- LaTlSeTe (P-6m2): B3LYP calculated energy gap 2.59 eV